## cubic Y2O3 (space group Ia-3), Ta on Y's site, on the 24d site with 6 O neighbours at a mean 2.28 Å
DD-RSH-CAM results
r_min(Ta–O), charge state q = -1: 1.96 Å
distance of the Ta atom from the lattice site, charge -1: 0.60 Å
r_min(Ta–O), charge state q = -2: 1.93 Å
distance of the Ta atom from the lattice site, charge -2: 0.80 Å

## bare Ru(0001), tetrakis(dimethylamido)hafnium adsorbed on a full inhibitor layer of pyridine (bound by pyridine → pyridine*; 2.5 per nm²), 1.57 nm² cell
r²SCAN+rVV10 results
closest approach of the molecule's Hf to any inhibitor C atom: 3.66 Å
precursor Hf height above the top non-hydrogen atom of the undisturbed layer: 3.5 Å
Bader charge of the adsorbate: 0.03 e